DFT results

crystal; space group; theory; remark; result
orthorhombic Nd2SmPa3O12; Fddd; r²SCAN; 4f moments left out; total magnetic moment per atom 0.00 μB/atom
Ti16Cu11P16Te8; P-3m1; r²SCAN; -; "crystallographic density D_x 5.64 g/cm³; atomization energy per atom 4.50 eV atom⁻¹; N(E_F) 0.344 per eV per atom"